Simulation summary

1. Ag2HgBr4 in No. 121, neutral Br_Hg, 35-atom cell: DFT-r2SCAN average displacement of first-nearest-neighbor atoms away from the defect site 0.359 Å, largest displacement magnitude among host-lattice atoms 0.597 Å
2. Mn2Hg5 in No. 127, (100) surface plane, 9.7 Å film: DFT-r2SCAN magnetization M 1.19 μB/atom